Computed values

[PET-OMAD-S (machine-learned potential)] AlScGa4Y2N8 in No. 38, uniaxial strain ∥ [001]: -3%: volume = 13 Å³ per atom
[rev-vdW-DF2] TiSOCl6 in No. 2, -3% equibiaxial strain in (001), other strain components zero: electron effective mass = 2.24 electron masses
[HSE06+D3] Ga2TeSe in No. 186 (remark: without LO-TO splitting): highest zone-center phonon = 297 cm⁻¹
[MS0] CdPb3S4 in No. 74: computed band gap = 1.0 eV
[HSE06+D3] CS2 (carbon disulfide) in No. 205, biaxially strained by +1.6% in the (001) plane: computed smallest direct gap = 4.467 eV, energy relative to the unstrained cell = 0.087 meV/atom, mean in-plane stress, positive in tension = 0.064 GPa
[DFT-r2SCAN] NiMoW2 in No. 225, same cell size and shape as Ti2MoNi: largest spin moment on one atom = 0.000 μB
[DFT-PBEsol] CaLaNi2Si4 in Amm2: lowest optical phonon at the zone centre (negative if imaginary) = 117.7 cm⁻¹
[revTPSS] Lu3PBi2 in No. 164, biaxially strained by -2.25% in the (0001) plane: computed band gap = 0.0 eV
[PET-OMAD-S (machine-learned potential)] Al2Se3S2 in No. 8: bulk modulus = 30 GPa
[revTPSS] Sn4AgCu3Zr2 in No. 21 (remark: doubtful: it includes the strain energy of another functional's geometry): formation energy = -0.1 eV per atom
[MACE-MPA-0 (machine-learned potential)] NpLi3S4 in No. 15: transverse speed of sound in a polycrystal = 2.275 km/s, elastic Debye temperature = 282.0 K
[DFT-r2SCAN] tetragonal TlInTe2 in I4/mcm, -3% biaxial strain in the (100) plane, other dimensions held: mean distance to the nearest neighbour = 2.993 Å, shortest distance from Te to its first shell of neighbours = 2.814 Å, longest distance from Te to its first shell of neighbours = 2.814 Å
[HSE06+D3(BJ)] C2N2Se4 in No. 14: computed band gap = 2.8 eV
[PET-OMat-S (machine-learned potential)] Ir3V3Ge2Si in No. 189: volume = 15 Å³ per atom
[rVV10] PdMo5 in No. 65: density of states within about 0.2 eV of the Fermi level = 0.930 states/eV per atom
[DFT-PBEsol] BaTiO3 (BTO) in No. 156: density = 5.742 g/cm³, mean distance to the nearest neighbour = 2.109 Å, lattice constant a = 3.550 Å, lattice constant c = 6.178 Å, mean distance from the O site to its first shell of neighbours = 2.346 Å; vs measured: BaTiO3 (phase not stated): density = 6.02 g/cm³ (with 0.45 wt% Fe2O3)